DFT results

NaCl-type MgSe
functional: DFT (r2SCAN)
calculated smallest direct gap: 3.445 eV
experiment: MgSe (zinc blende, F-43m): band gap 4.05 eV (300 K)